Task: estimate the optB88-vdW//rev-vdW-DF2 result for atomic Pt adsorbed on Si-terminated PtSi(011) (axes b < a < c) (in-plane cell area 1.58 nm²) (remark: not checked against measurements).
Answer: mean formation energy per adsorbate (0.6 per nm², against Pt(s)) 0.49 eV

Q: What does rev-vdW-DF2 give for NH adlayer on the Ni-terminated δ-Ni2Si(100) surface (lattice parameters b < a < c) (in-plane cell area 1.05 nm²) (remark: not checked against measurements; the surface itself rearranges)?
A: The mean formation energy per adsorbate (11.5 per nm², against NH3(g) and H2(g)) is 0.40 eV and the mean formation energy per adsorbate (13.4 per nm², against NH3(g) and H2(g)) is 0.54 eV.

Task: estimate the optB88-vdW//rev-vdW-DF2 result for a layer of adsorbed C5H5 on the Al/Ir-terminated IrAl(110) slab (in-plane cell area 1.79 nm²) (remark: not checked against measurements; lies above a mixture of thinner and denser layers in rev-vdW-DF2).
Answer: mean formation energy per adsorbate (3.4 per nm², against CH4(g) and H2(g)) 5.16 eV

Q: What does optB88-vdW//rev-vdW-DF2 give for a layer of adsorbed Cl atoms on Si/Ti-terminated C54 TiSi2(131) (lattice parameters a < b < c) (in-plane cell area 1.11 nm²) (remark: not checked against measurements; the surface itself rearranges)?
A: The mean formation energy per adsorbate (6.3 per nm², against Cl2(g)) is -2.40 eV, the mean formation energy per adsorbate (7.2 per nm², against Cl2(g)) is -2.30 eV and the mean formation energy per adsorbate (10.9 per nm², against Cl2(g)) is -1.87 eV.

Task: estimate the optB88-vdW//rev-vdW-DF2 result for an adlayer of NH2 on the Si-terminated (10-12) surface of NbSi2 (in-plane cell area 1.53 nm²) (remark: not checked against measurements).
Answer: mean formation energy per adsorbate (0.7 per nm², against NH3(g) and H2(g)) -1.29 eV, mean formation energy per adsorbate (2.0 per nm², against NH3(g) and H2(g)) -1.24 eV, mean formation energy per adsorbate (3.9 per nm², against NH3(g) and H2(g)) -1.08 eV and mean formation energy per adsorbate (5.9 per nm², against NH3(g) and H2(g)) -0.93 eV

Q: What does rev-vdW-DF2 give for an adlayer of C2H5 on Al/Co-terminated CoAl(110) (0.91 nm² cell) (remark: not checked against measurements)?
A: The mean formation energy per adsorbate (7.7 per nm², against CH4(g) and H2(g)) is 1.50 eV and the mean formation energy per adsorbate (8.8 per nm², against CH4(g) and H2(g)) is 1.74 eV.

Task: estimate the RPBE//rev-vdW-DF2 result for Al(CH3)* on Al/Rh-terminated RhAl(110) (in-plane cell area 1.01 nm²) (remark: not checked against measurements).
Answer: mean formation energy per adsorbate (1.0 per nm², against Al(s), CH4(g) and H2(g)) -0.64 eV, mean formation energy per adsorbate (2.0 per nm², against Al(s), CH4(g) and H2(g)) -0.63 eV, mean formation energy per adsorbate (4.0 per nm², against Al(s), CH4(g) and H2(g)) -0.59 eV, mean formation energy per adsorbate (5.9 per nm², against Al(s), CH4(g) and H2(g)) -0.48 eV, mean formation energy per adsorbate (6.9 per nm², against Al(s), CH4(g) and H2(g)) -0.30 eV and mean formation energy per adsorbate (7.9 per nm², against Al(s), CH4(g) and H2(g)) -0.16 eV

Q: What does optB88-vdW//rev-vdW-DF2 give for HCOO* on Ru(0001) (in-plane cell area 1.02 nm²) (remark: a forced packing, past saturation)?
A: The mean formation energy per adsorbate (11.8 per nm², against H2O(g), CH4(g) and H2(g)) is 1.65 eV.

Q: What does RPBE//rev-vdW-DF2 give for Si adatom overlayer on Ir(211) (in-plane cell area 1.09 nm²) (remark: at best metastable in rev-vdW-DF2)?
A: The mean formation energy per adsorbate (16.4 per nm², against SiH4(g) and H2(g)) is -0.72 eV.

Q: What does rev-vdW-DF2 give for the CH3C-covered Mo/N-terminated β-Mo2N(001) surface (in-plane cell area 1.08 nm²) (remark: not checked against measurements)?
A: The mean formation energy per adsorbate (7.4 per nm², against CH4(g) and H2(g)) is 1.73 eV, the mean formation energy per adsorbate (8.3 per nm², against CH4(g) and H2(g)) is 1.88 eV and the mean formation energy per adsorbate (9.3 per nm², against CH4(g) and H2(g)) is 1.99 eV.

Task: estimate the rev-vdW-DF2 result for an adlayer of CHC on Hf/N-terminated HfN(100) (1.03 nm² cell) (remark: not checked against measurements; the program warned about an electronic state).
Answer: mean formation energy per adsorbate (1.0 per nm², against CH4(g) and H2(g)) 3.11 eV and mean formation energy per adsorbate (7.8 per nm², against CH4(g) and H2(g)) 3.35 eV

Q: What does RPBE//rev-vdW-DF2 give for atomic F adsorbed on Si-terminated IrSi(011) (axes b < a < c) (in-plane cell area 1.57 nm²) (remark: not checked against measurements; the surface itself rearranges; may be far too high, as forms that rebuild the surface were set aside)?
A: The mean formation energy per adsorbate (7.6 per nm², against F2(g)) is -3.59 eV.

Q: What does rev-vdW-DF2 give for CH3O* on Al/Sc-terminated Al3Sc(111) (in-plane cell area 1.16 nm²) (remark: not checked against measurements; the surface itself rearranges; at best metastable in rev-vdW-DF2)?
A: The mean formation energy per adsorbate (11.2 per nm², against CH4(g), H2O(g) and H2(g)) is 0.00 eV.

Q: What does rev-vdW-DF2 give for an adsorbed layer of carbon atoms on the N termination of epsilon-TaN(10-11) (in-plane cell area 1.12 nm²) (remark: not checked against measurements; the surface itself rearranges; lies above a mixture of thinner and denser layers in rev-vdW-DF2)?
A: The mean formation energy per adsorbate (7.1 per nm², against CH4(g) and H2(g)) is 2.78 eV.

Q: What does optB88-vdW//rev-vdW-DF2 give for an adlayer of CHC on Sc/Si-terminated ScSi(010) (axes c < a < b) (1.16 nm² cell) (remark: not checked against measurements; the surface itself rearranges)?
A: The mean formation energy per adsorbate (7.7 per nm², against CH4(g) and H2(g)) is 3.31 eV.

Task: estimate the RPBE//rev-vdW-DF2 result for an adlayer of atomic C on Si-terminated MnP-type RhSi(011) (axes b < a < c) (1.58 nm² cell) (remark: not checked against measurements; the surface itself rearranges).
Answer: mean formation energy per adsorbate (10.1 per nm², against CH4(g) and H2(g)) 3.27 eV